Calculated properties

Na6SO5 (space group P3) was studied in PBE+D3(BJ) (remark: doubtful: it includes the strain energy of another functional's geometry), where its formation energy referenced to the P6̄2m phases of NaO and NaS equals 3.271 meV/atom.

Within r²SCAN, trigonal Na₃S₂O (space group P3, no. 143) is found to have a formation energy referenced to the P6̄2m phases of NaO and NaS of -27.89 meV/atom.